First-principles data

DFT-HSE06 gives a defect pair of a carbon self-interstitial and a hydrogen interstitial (C_i–H_i) in 4H-SiC (4H polytype, charge 0, spin 1/2, about Cs symmetry, nucleus: C with 1 H at 1.09 Å, 1 C at 1.40 Å and 2 Si at 1.81 Å, part of the defect, 1.4 Å from the atom with the most spin) a smallest-magnitude principal value of the ¹³C hyperfine tensor of 6.95 MHz, a principal ¹³C hyperfine coupling constant of intermediate magnitude of -17.3 MHz, a ¹³C hyperfine tensor eigenvalue with the largest absolute value of -21.1 MHz and a part of the ¹³C hyperfine constant a_iso due to core-electron spin polarization of -8.20 MHz.
DFT-HSE06 gives a defect pair of substitutional arsenic and a single vacancy (AsC–VC) in cubic diamond (C) (charge +1, spin 1, about D3d symmetry, nucleus: C with 4 C at 1.51 to 1.56 Å, 1.51 Å from the atom with the most spin, mean of 12 alike) a smallest-magnitude principal value of the ¹³C hyperfine tensor of -0.85 MHz, a principal ¹³C hyperfine coupling constant of intermediate magnitude of -3.47 MHz, a ¹³C hyperfine tensor eigenvalue with the largest absolute value of -4.17 MHz and a part of the ¹³C hyperfine constant a_iso due to core-electron spin polarization of -0.76 MHz.